Simulation summary

Crystal  Symmetry  System  Theory  Remark  Result
InGaZnO4  #10  substitutional P on the O site, Ga and Zn ordered in rows, charge +2, spin 1/2, on the O site with 2 Ga and 2 Zn at a mean 2.03 Å, about C1 symmetry, nucleus: O with 1 P at 1.61 Å and 1 In at 2.20 Å, 1.61 Å from the atom with the most spin  HSE06  this charge is never the stable one  ¹⁷O isotropic hyperfine coupling constant -22.4 MHz; ¹⁷O anisotropic HFCC A_aniso (A∥ = A_iso + 2A_aniso) -19.4 MHz; net spin within the atom's Voronoi cell 0.110 electrons; s contribution to the site's PAW-sphere spin magnetisation 0.003 electrons; net p-electron spin within the atom's projector augmented-wave sphere 0.092 electrons
monoclinic HfO2  -  Ru interstitial, charge +1, spin 1/2, about Ci symmetry, nucleus: O with 1 Ru at 2.06 Å and 3 Hf at 2.10 to 2.20 Å, 2.06 Å from the atom with the most spin, mean of 2 alike  HSE06  -  ¹⁷O isotropic hyperfine coupling constant -2.25 MHz; ¹⁷O anisotropic HFCC A_aniso (A∥ = A_iso + 2A_aniso) -2.70 MHz; ¹⁷O CQ -3.13 MHz; quadrupole asymmetry parameter 0.55; net spin within the atom's Voronoi cell 0.011 electrons; net p-electron spin within the atom's projector augmented-wave sphere 0.004 electrons